When the Si supercell containing 2 additional O (structure 166557) is calculated with PBEsol, the total energy change from the initial state is -0.30 eV.
When HfO2: polar orthorhombic HfO2 with 1 La, 1 O and 1 Ta added, and 2 Hf removed, in charge state −2, structure be27ce is calculated with PBEsol, the total energy change from the initial state is -0.30 eV.